First-principles data

We ran r²SCAN on Zn2Au2Sr3As4 (P-3m1) and found that its net spin moment is 0.00 μB/atom.

We ran r²SCAN on Bi2SrF8 (C2/m) and found that its net spin moment is 0.00 μB/atom.

When CoNiPd2Sn4 (P2/m) is calculated with r²SCAN, the net spin moment is 0.00 μB/atom.

We ran r²SCAN on Fe2CuNaO4 (C2) and found that its net spin moment is 0.00 μB/atom.

We ran r²SCAN on LiCu2VO4 (Pmn21) and found that its net spin moment is 0.00 μB/atom.

We ran PBE on ZrCo6Ge6 (P6/mmm) and found that its net spin moment is 0.00 μB/atom.

When β-InSe is calculated with rev-vdW-DF2, the net spin moment is 0.00 μB/atom.

We ran r²SCAN on Th2YSiN5 (Ccce) and found that its net spin moment is 0.00 μB/atom.

When La2CrO4 (I4/mmm) is calculated with r2SCAN+U, the net spin moment is 0.00 μB/atom.

We ran r2SCANh on AgF2 (Cmce) and found that its net spin moment is 0.00 μB/atom.

When BiGdI5Br (P-1) is calculated with r2SCAN+rVV10 (remark: the magnetic order is undecided), the net spin moment is 0.88 μB/atom.

When Au2LuTm (Fm-3m) is calculated with PBE (remark: 4f moments left out), the net spin moment is 0.00 μB/atom.

We ran r2SCAN+rVV10 on LiAg2VO4 (C2/c) and found that its net spin moment is 0.00 μB/atom.

When BaSb2O6 (P63/mcm) is calculated with r2SCANh, the net spin moment is 0.00 μB/atom.

When Mn2(SO4)3 (R-3) is calculated with r²SCAN, the net spin moment is 0.00 μB/atom.

We ran r²SCAN on FeNa2O3 (C2/c) and found that its net spin moment is 0.00 μB/atom.